{"formula": "clean (0001) surface of ruthenium", "case": "bis(hexafluoroacetylacetonato)copper adsorbed on a full inhibitor layer of (dimethylamino)trimethylsilane (bound by SiMe3(NMe2) → SiC5H14N* + ½ H2; 1.9 per nm²), less one molecule per cell,, 1.57 nm² supercell", "xc": "r²SCAN+rVV10", "shortest distance from the molecule's C to the surface's Ru [Å]": 2.14, "height of the precursor's Cu above the undisturbed layer's top heavy atom [Å]": -1.6, "net Bader charge of the adsorbed molecule [e]": -1.51}